According to DFT-r2SCAN, the (001) surface of WPt3 [I4/mmm] has a surface energy of 2.15 J/m2.
At the DFT-r2SCAN level, B4NbO3Sc4 [P-3m1, trigonal] shows a formation energy of -2.06 eV/atom.